Computed values

## HfTa<sub>2</sub>Si<sub>6</sub>(021) slab in C222
r²SCAN results
surface energy: 1.86 J/m²

## sphalerite zinc telluride
the study of doping limits (r2SCAN+rVV10, against HSE06's band edges) results
p-type doping limit above the valence-band top: -0.62 eV
n-type doping limit below the conduction-band bottom: 0.52 eV
lower doping limit: -0.62 eV

## MgZn2S3 in Cmc21, interstitial K
the study of a defect (r2SCAN, against HSE06's band edges, with one trapped carrier's self-interaction removed) results
defect's formation energy in mid-gap, under the growth that favours it: 2.41 eV
interstitial's formation energy in mid-gap, from its element: 1.17 eV

## AcIr<sub>2</sub>Zn<sub>4</sub>(110) slab in P4<sub>2</sub>/mnm
r²SCAN results
adsorption energy of whole H2 in r2SCAN: -0.09 eV

## CuHgTe<sub>2</sub> in I-42d
r²SCAN results
magnetic moment: 0.00 μB per atom

## Fe<sub>4</sub>Pt(210) slab in I4/m
r²SCAN results
surface energy: 2.37 J/m²

## LaTh<sub>4</sub>N<sub>5</sub> in I4/m
r²SCAN results
formation energy: -1.71 eV per atom

## CsSH (cesium hydrogen sulfide) in I4/m
r2SCAN+rVV10 results
volume: 25.2 Å³ per atom